{"formula": "(11-20) GeSiCSn surface", "sg": "P3m1, #156", "case": "7.4-Å-thick slab", "xc": "LDA", "remark": "doubtful: it includes the strain energy of another functional's geometry", "surface energy σ [J m⁻²]": 1.02}
{"formula": "(010) NbWGe2Si2 surface", "sg": "Cm, #8", "case": "9.8-Å-thick slab", "xc": "PET-OMAD-S (machine-learned potential)", "surface energy σ [J m⁻²]": 2.32}
{"formula": "RuNiAl4", "sg": "R-3m", "case": "(11-20) surface, 6.1 Å film", "xc": "PET-OMat-S (machine-learned potential)", "surface energy σ [J m⁻²]": 1.37}
{"formula": "(101) ThCr2Si2-type BaRh2As2 surface", "case": "3.8-Å-thick slab", "xc": "GGA-PBEsol", "surface energy σ [J m⁻²]": 1.10}
{"formula": "(11-20) zirconium carbosulfide MAX phase surface", "sg": "P6_3/mmc, #194", "case": "6.8-Å-thick slab", "xc": "GGA-PBE", "surface energy σ [J m⁻²]": 2.19}
{"formula": "silver gallium telluride (AgGaTe2)", "sg": "I-42d, #122", "case": "(110) surface plane, 6.7-Å-thick slab", "xc": "LDA", "remark": "doubtful: it includes the strain energy of another functional's geometry", "surface energy σ [J m⁻²]": 0.39}
{"formula": "In2GaP2Sb", "sg": "P3m1", "case": "(11-20) surface, 4.3 Å film", "xc": "r²SCAN", "remark": "doubtful: it includes the strain energy of another functional's geometry", "surface energy σ [J m⁻²]": 0.38}
{"formula": "orthorhombic PtSi", "sg": "Pnma", "case": "(010) surface, 3.6 Å film", "xc": "optB88-vdW", "remark": "doubtful: it includes the strain energy of another functional's geometry", "surface energy σ [J m⁻²]": 1.18}
{"formula": "(100) AlGa2PAs2 surface", "sg": "Imm2, #44", "case": "8.0-Å-thick slab", "xc": "revPBE", "remark": "doubtful: it includes the strain energy of another functional's geometry", "surface energy σ [J m⁻²]": 0.57}
{"formula": "(111) L12 Fe3Pd surface", "case": "4.3-Å-thick slab", "xc": "MACE-MPA-0 (machine-learned potential)", "surface energy σ [J m⁻²]": 1.66}
{"formula": "(110) YSc2N3 surface", "sg": "I4/mmm, #139", "case": "9.3-Å-thick slab", "xc": "PET-OMAD-S (machine-learned potential)", "surface energy σ [J m⁻²]": 1.12}
{"formula": "(001) rocksalt lanthanum phosphide surface", "sg": "Fm-3m, #225", "case": "12.0-Å-thick slab", "xc": "LDA+SOC", "remark": "doubtful: it includes the strain energy of another functional's geometry", "surface energy σ [J m⁻²]": 0.76}
{"formula": "(100) Co2NiSi6 surface", "sg": "I4/mmm, #139", "case": "5.6-Å-thick slab", "xc": "GGA-PBEsol", "surface energy σ [J m⁻²]": 1.90}
{"formula": "(100) ordered In0.4Al0.6As surface", "sg": "Imm2, #44", "case": "6.2-Å-thick slab", "xc": "GGA-PBEsol", "surface energy σ [J m⁻²]": 0.74}
{"formula": "WMo2", "sg": "Cmcm", "case": "(001) surface, 4.4 Å film", "xc": "EAM (force field)", "surface energy σ [J m⁻²]": 2.30}
{"formula": "tungsten diphosphide (WP2)", "sg": "Cmc2_1, #36", "case": "(010) surface plane, 11.1-Å-thick slab", "xc": "PET-OMAD-S (machine-learned potential)", "surface energy σ [J m⁻²]": 1.45}